Simulation summary

formula, space group, method, result
Ra3MgNb2O9, "P-3m1, No. 164", DFT-r2SCAN, electron effective mass mn* (density of states) 1.2 m_e; NC (300 K) 3.3e+19 per cm³; energy separation to the next conduction band 0.11 eV; hole effective mass mh* 2.5 m_e; hole DOS effective mass 8.5 m_e; effective DOS Nv (T = 300 K) 6.2e+20 per cm³
Ta4W3, "R-3m, No. 166", DFT-r2SCAN, imaginary part of the dielectric constant due to interband transitions at 3 eV 18; imaginary part of the dielectric constant due to interband transitions at 5 eV 15